DFT results

spinel nickel cobalt sulfide, (1 1 0) surface, outermost layer a half-occupied layer of S, subsurface a half-occupied layer of Co, a half-occupied layer of S and NiCoS$_{2}$ by r²SCAN => E$_{surf}$ 1.18 J m⁻²
Ag2NiO2 (C2/m), (001) surface, ending in Ag over O by r²SCAN => E$_{surf}$ 1.29 J m⁻²